DFT results

- Lu2ZnPtO6 [C2/m]: HSE06 calculated VBM–CBM gap 3.57 eV
- Rh2MoTaTi2 [P4mm, #99]: BLYP calculated VBM–CBM gap 0.00 eV
- Sn2TaS6 [C2/m, #12]: LDA calculated VBM–CBM gap 0.00 eV
- Ga2BaSe4 [Cccm, #66], biaxially strained by +0.75% in the (010) plane: SCAN calculated VBM–CBM gap 2.18 eV
- IrUSi [Pnma, #62], biaxially strained by +0.5% in the (001) plane: r²SCAN calculated VBM–CBM gap 0.00 eV
- MnFe4Pt3Pd4 [Pmmm], on the lattice of MnFe4Pt3Ni4: PBEsol calculated VBM–CBM gap 0.00 eV
- VMgO3 [Cmcm, #63], biaxially strained by +0.8% in the (100) plane: PBEsol+DMFT calculated VBM–CBM gap 1.19 eV
- Mn2Ge [P63/mmc, #194], (11-20)-layered antiferromagnetic order: PBEsol+SOC calculated VBM–CBM gap 0.00 eV
- HgAu2SiS3Se [Cm, #8]: r²SCAN calculated VBM–CBM gap 0.69 eV
- Sn3RuY3Ge2 [P-62m, #189]: SG4 calculated VBM–CBM gap 0.00 eV
- SrZnSi [P-6m2], on the lattice of LaZnSi: PBEsol calculated VBM–CBM gap 0.00 eV
- Pd4VTi [C2/m, #12]: AM05 calculated VBM–CBM gap 0.00 eV
- Ti5C2N3 [Immm, #71], +3% equibiaxial strain in (001), other strain components zero: r²SCAN calculated VBM–CBM gap 0.00 eV
- ordered Ga0.5Al0.5P0.5As0.5 [P3m1, #156], +3% equibiaxial strain in (0001), other strain components zero: HSE06 calculated VBM–CBM gap 1.59 eV
- CuPd6Nb [Cmmm, #65], P4/mmm configuration: PBEsol calculated VBM–CBM gap 0.00 eV
- Ca4AsSe2Cl [I4/mmm, #139]: HSE06 calculated VBM–CBM gap 2.34 eV
- GaPd6Zr [Amm2, #38], +1.5% equibiaxial strain in (001), other strain components zero: HSE06 calculated VBM–CBM gap 0.00 eV
- ordered Cd0.6Hg0.4S [Imm2, #44]: r²SCAN calculated VBM–CBM gap 0.69 eV
- GeSi3C3Sn [P3m1, #156], uniaxial [0001] strain of -1%: M06-SX calculated VBM–CBM gap 0.00 eV
- PdIr3Ce2Si4 [P-4m2, #115], external pressure of 7.5 GPa: HSE12 calculated VBM–CBM gap 0.00 eV
- NbTaPbBaO6 [F-43m, #216]: HISS+SOC calculated VBM–CBM gap 0.00 eV
- InGa3AsPSb2 [I212121]: HSE06 calculated VBM–CBM gap 0.66 eV
- CdPb4S3Se2 [I4/mmm, #139], uniaxial [001] strain of -2.4%: evGW0@r2SCAN calculated VBM–CBM gap 0.96 eV
- rhombohedral Bi, uniaxial [11-20] strain of -0.75%: PBEsol calculated VBM–CBM gap 0.00 eV; vs observed: unstrained Bi (R-3m): smallest direct gap = 0.01 eV (0 K, L-point gap of a semimetal, indirect band overlap)